Compound; Symmetry; Case; Theory; Formation energy [eV atom⁻¹]
hexagonal TiTaB4; P6/mmm; -; r²SCAN; -0.93
cubic Ti4Mn; P2_13; -; r²SCAN; 0.01
monoclinic VCu; P2_1/m; without spin polarization; r²SCAN; 0.01
triclinic MnRhZrO5; P-1; -; r2SCAN+U; -2.34
tetragonal MgIn2GeN4; I-42m; -; r²SCAN; -0.38
H4Si5C2O8; I-4; -; r2SCAN+rVV10; -1.97
monoclinic Ta7S12; C2/m; -; r2SCAN+rVV10; -1.24
tetragonal PZT 75/25; I4mm; -; r²SCAN; -2.65
triclinic Ga3P4; P-1; -; r2SCAN+rVV10; -0.39
trigonal LaSn3Si3; P-3; -; r²SCAN; -0.28
cubic SrW3; Pm-3n; -; r²SCAN; 1.71
hexagonal Cr2ZnGe; P6_3/mmc; -; r²SCAN; 0.11
Cu3GaO3; R-3m; -; r²SCAN; -1.03
hexagonal MnFeIn2O6; P-6m2; -; r2SCAN+U; -1.89
Co2Ge; Fmmm; -; r²SCAN; 0.24
triclinic InMo3N5; P-1; -; r²SCAN; -0.40
monoclinic Cu2Ti2O5; C2/c; -; r²SCAN; -2.34
hexagonal HfZr4C4; P6_3/mmc; -; r²SCAN; -0.84
Li7O3; R-3; -; r²SCAN; -1.72
orthorhombic Ba2Ni2O5; Aea2; -; r2SCAN+U; -1.76
SmScFe2Si2; P4/nmm; no spin; r²SCAN; -0.50
Zr9C8Sb2; R-3m; -; r²SCAN; -0.93
NiPd5; P-6m2; -; r²SCAN; 0.03
rhombohedral ScZn2Ge3; R-3m; -; r²SCAN; -0.22
trigonal HfNbSe4; P3m1; -; r2SCAN+rVV10; -1.23
tetragonal FeCo2; I4/mmm; -; r²SCAN; -0.14
orthorhombic SrCaTa2O6; Pmc2_1; -; r²SCAN; -3.09
rhombohedral La2Fe5Ir12; R-3m; -; r²SCAN; -0.27
rhombohedral Ti5B8N; R-3m; -; r²SCAN; -1.20
monoclinic Al2HfSe5; C2/m; -; r2SCAN+rVV10; -1.17
triclinic Zn2Ru2O5; P1; -; r²SCAN; -1.23
HfTi3O5; P-1; -; r2SCAN+U; -2.95